Simulation summary

With r2SCAN+rVV10, we obtain for Tl2ScPuSe4 (P2/m) a volume of 27.8 A^3/atom. Calculations on PdPt3Sb2 (C2/m) with DFT (r2SCAN) yield a CIE L* of 79, a CIELAB a* (+ red, − green) of 2, a b* (CIELAB color) of 5 and a C* value in CIELAB color space of 5. Calculations on ZrPd6Sb (P4/mmm) with DFT (r2SCAN) yield an ε2^inter(3 eV) of 17 and an ε2^inter(5 eV) of 8.9. Calculations on RbYTiS4 (P21/m) with r2SCAN+rVV10 yield a formation energy of -1.86 eV/atom.